Simulation summary

| crystal | space group | system | functional | result |
|---|---|---|---|---|
| AlN | - | Hf–O complex (HfAl–ON), charge -2 | r2SCAN | Bader effective charge of an individual N atom at a distance of 3.8 Å from the defect center -2.40 e; Bader effective charge of an individual Al atom at a distance of 4.7 Å from the defect center 2.39 e |
| β-Si3N4 | P63/m | Ge on Si's site next to a vacancy of N, charge +3, on the N site with 3 Si at 1.73 Å, atom: N with 1 Ge at 1.75 Å and 2 Si at 1.76 Å, 1.8 Å from the defect | r2SCAN | ground-state Bader charge of N -1.99 e; Bader charge difference Δq of N (defective minus pristine crystal) 0.34 e |
| GaN | - | Al–F complex (AlGa–FN), charge 0, atom: N with 1 Al at 1.85 Å and 3 Ga at 1.95 to 1.97 Å, 1.9 Å from the defect | r2SCAN | ground-state Bader charge of N -1.83 e; Bader charge difference Δq of N (defective minus pristine crystal) -0.22 e |